Simulation summary

cesium lanthanum tantalum oxide (Cs2LaTa2O8) in P4/mmm, -0.8% uniaxial deformation along [100] by PBE → average volume per atom 18.1 Å³ per atom
ordered Na0.5Li0.5Se in P63/mmc by HSE06@PBE → calculated direct band gap 1.356 eV
NiCu2 intermetallic in Fm-3m by PBEsol → volumetric mass density 7.905 g cm⁻³, mean NN distance 2.332 angstrom, unit-cell parameter a 5.384 angstrom, average nearest-neighbor distance at the 4-coordinate Cu site 2.332 angstrom
Na2Sb2O3S3 in R3 by SevenNet-l3i5 (machine-learned potential) → frequency of the lowest Γ-point optical mode (negative values denote imaginary frequencies) -286.0 cm^-1